First-principles data

Crystal & Symmetry & Case & Method & Result \\
\hline
Be1 O9 Si4 & No. 5 & - & a search for surface states (r2SCAN) & calculated intrusion of empty surface bands into the bulk gap 0.43 eV; calculated extension of filled surface states into the gap from the valence band edge 0.00 eV; calculated portion of the bandgap spanned by surface states 0.43 eV \\
Rb2LiVSe4 & Fddd & - & the study of doping limits (r2SCAN+rVV10, against HSE06's band edges) & n-type doping limit below the conduction band minimum 0.17 eV; p-type Fermi level limit above E$_v$ 0.27 eV; larger of the n-type and p-type doping limits 0.27 eV \\
MgSn$_2$F$_{10}$·2H$_2$O & No. 2 & - & r2SCAN+rVV10 & K$_0$ 26 GPa \\
C1 Hf1 N2 Ti2 & No. 71 & (0 0 1) face & the study of adsorption in BEEF-vdW (on RPBE's structures) & standard deviation of the hydrogen adsorption energy over the BEEF-vdW ensemble 0.13 eV \\